We ran r²SCAN on Sr substituting for Na in Na2B2Se7 in P-1 (1 in 8) and found that its calculated widest band gap in the vicinity of the Fermi level is 1.244 eV and its calculated energy separation between the highest filled and lowest empty states is 0.000 eV.
We ran HSE on a neutral Sb vacancy defect (site 4 of 4) in InGa4AlSb6 in Cm, No. 8 (supercell size: 36 atoms) and found that its calculated widest band gap in the vicinity of the Fermi level is 0.311 eV and its calculated energy separation between the highest filled and lowest empty states is 0.000 eV.